crystal  system  method  remark  transition level above valence band of 4H-SiC (+2/+1) [eV]
V_O near the SiO2/4H-SiC interface, polar (0001) and (000-1) faces  0.9 Å deep in amorphous SiO2 measured from interface 1, SiO2 on the (0001) Si face of 4H-SiC, site bonded to 2 Si atoms  TASK  one site in one model; a metastable level in HSE06; the same calculation in HSE06 missed its lab check  0.19